| Formula | System | Theory | Remark | Phosphorus 3p content of the orbital containing the added electron in the fragmented negative ion [%] | Nitrogen 2p content of the orbital containing the added electron in the fragmented negative ion [%] | √⟨r²⟩ for the orbital holding the added electron in the fragmented anion [Å] |
|---|---|---|---|---|---|---|
| gaseous PH2(hmds) | name: (bis(trimethylsilyl)amino)phosphine | ωB97M-V//ωB97X-D3(BJ) | the ion is at best metastable | 64 | 24 | 2.1 |